At the DFT-r2SCAN level, platinum silicide (Pt2Si3) in #194 shows a net moment of 0.0 μB per atom.
According to DFT-r2SCAN, SrBeSi in P63/mmc has a net moment of 0.0 μB per atom.
According to r2SCAN+U, lanthanum molybdenum oxide (La7Mo7O30) in #148 (remark: the magnetic order is undecided) has a net moment of 0.1 μB per atom.
At the DFT-r2SCAN level, Na3SbSeS3 in #160 shows a net moment of 0.0 μB per atom.
At the DFT-r2SCAN level, LiBiSiO5 in #9 shows a net moment of 0.0 μB per atom.
According to DFT-HSE06, LiMoO3F in #12 has a net moment of 0.0 μB per atom.
According to r2SCAN+rVV10, cesium lithium tin oxide (CsLiSn2O3) in #167 has a net moment of 0.0 μB per atom.
At the DFT-r2SCAN level, Li2CoRhS4 in P2/m shows a net moment of 0.0 μB per atom.
At the DFT-PBEsol level, LiCaAg intermetallic in #62 shows a net moment of 0.0 μB per atom.
According to r2SCAN+rVV10, Ba2LaN2Cl in #164 has a net moment of 0.0 μB per atom.
According to r2SCAN+rVV10, SrFeP in P4/nmm has a net moment of 0.0 μB per atom.
At the r2SCAN+rVV10 level, TlCuSe in P4/nmm shows a net moment of 0.0 μB per atom.
According to DFT-HSE06, CaZnNCl in #164 has a net moment of 0.0 μB per atom.
At the r2SCAN+rVV10 level, half-Heusler LiMgP shows a net moment of 0.0 μB per atom.
At the DFT-r2SCAN level, Mg3Pt intermetallic in #140 shows a net moment of 0.0 μB per atom.
According to DFT-r2SCAN, RbClO3 in R3m has a net moment of 0.0 μB per atom.